According to r²SCAN, NiSbF in Pmn21 has a largest local spin moment inside an integration sphere of 1.09 Bohr magnetons, an average spin splitting in the highest 1 eV of occupied states of 0.065 eV, a mean spin-splitting energy over the first 1 eV of the unoccupied bands of 0.036 eV and an energy by which the best altermagnetic configuration is favored over the best non-altermagnetic one of 11 meV per magnetic atom.
At the r²SCAN level, TiV2Ga2 in P4/mbm shows a largest local spin moment inside an integration sphere of 1.39 Bohr magnetons and an energy by which the best altermagnetic configuration is favored over the best non-altermagnetic one of -13 meV per magnetic atom.